According to PBE, θ-alumina(110) surface [No. 12] (11.4 Å film) has an ionization energy of 6.42 eV.
According to PBE+D3, ordered Sn0.5Si0.5O2(110) surface [No. 20] (5.1 Å film) has an ionization energy of 8.48 eV.
According to PBEsol, cubic magnesium stannide(110) surface (4.8 Å film) has an ionization energy of 3.84 eV.
At the LDA level, ScInO3(100) surface [No. 12] (17.2 Å film) shows an ionization energy of 6.52 eV.
According to vdW-DF-C09, ordered Ge0.5Si0.5O2(100) surface [No. 113] (6.5 Å film) has an ionization energy of 8.49 eV.
According to r2SCAN+D3(BJ), the (11-20) surface of InAl2N2As [P3m1] (3.5 Å film) has an ionization energy of 5.74 eV.
According to PBE, AlGaCu2O4(11-20) surface [No. 164] (7.3 Å film) has an ionization energy of 4.55 eV.
According to r2SCAN, Al2InP3(11-20) surface [No. 156] (4.0 Å film) has an ionization energy of 6.12 eV.